Calculated properties

1. ordered GaTe0.5Se0.5 (space group P-3m1), nanosheet, 2-layer: r2SCAN+D3(BJ) electron band mass 0.15 m_e